DFT results

We ran DFT-PBEsol on a (110) film of Pd2AgSb (about 9 Å thick (on the ordered crystal's own axes), with Li for the outermost Ag) and found that its vacuum work function is 4.21 eV.

When a slab cut parallel to the (10-10) plane of La$_{3}$RhNi$_{2}$Sn$_{3}$ intermetallic (about 13 Å thick (on the ordered crystal's own axes), with Y for the outermost La) is calculated with SG4, the vacuum work function is 3.12 eV.

We ran HSEsol on the (11-20) surface of MnCuGa (P-6m2) (10.2 Å film) (remark: doubtful) and found that its vacuum work function is 4.60 eV.

When a slab cut parallel to the (110) plane of niobium ruthenium telluride Nb$_{2}$RuTe$_{4}$ (about 11 Å thick (on the ordered crystal's own axes)) is calculated with DFT-PBEsol, the vacuum work function is 4.52 eV.

When a slab cut parallel to the (11-20) plane of strontium platinum arsenide SrPtAs (about 11 Å thick (on the ordered crystal's own axes), with Na for the outermost Sr) is calculated with HISS+SOC, the vacuum work function is 4.48 eV.

We ran hybrid DFT (HSE06) on the (10-11) surface of Ni2AuSn4 (R-3m) (3.6 Å film) and found that its vacuum work function is 4.18 eV.

We ran DFT (LDA) on the (010) surface of TiSi (Cmmm) (6.2 Å film) and found that its vacuum work function is 3.84 eV.

We ran DFT (r2SCAN) on a slab cut parallel to the (100) plane of zirconium cobalt phosphide ZrCo$_{2}$P$_{2}$ (about 7 Å thick (on the ordered crystal's own axes), with Mn for the outermost Co) (remark: doubtful) and found that its vacuum work function is 4.39 eV.

When a (11-20)-oriented surface of rhombohedral Ti$_{4}$Ru intermetallic (#166) (8.8 Å film) is calculated with vdW-DF, the vacuum work function is 3.67 eV.

We ran DFT (LDA) on tetragonal indium gallium telluride In$_{2}$GaTe$_{3}$ (100) (#139) (6.4 Å film) and found that its vacuum work function is 4.85 eV.

We ran DFT (r2SCAN) on a slab cut parallel to the (101) plane of Pt$_{4}$Ag intermetallic (about 10 Å thick ({531} on the underlying cubic axes), with Rh for the outermost Pt) (remark: doubtful) and found that its vacuum work function is 4.72 eV.

We ran DFT (r2SCAN) on monoclinic La$_{6}$CO$_{5}$ (010) (#12) (16.4 Å film) and found that its vacuum work function is 2.65 eV.

We ran DFT-PBEsol on the (100) surface of SrScAs (P4/nmm) (6.4 Å film) and found that its vacuum work function is 3.12 eV.

When monoclinic zirconium niobium nitride Zr$_{3}$Nb$_{2}$N$_{5}$ (110) (#12) (12.0 Å film) is calculated with BEEF-vdW, the vacuum work function is 3.71 eV.

We ran DFT (LDA) on a (001)-oriented surface of tetragonal Ir$_{8}$Al intermetallic (#139) (7.7 Å film) and found that its vacuum work function is 5.23 eV.

When a (11-20)-oriented surface of trigonal Pd$_{2}$Ga$_{2}$Al intermetallic (#164) (8.4 Å film) is calculated with optPBE-vdW, the vacuum work function is 4.81 eV.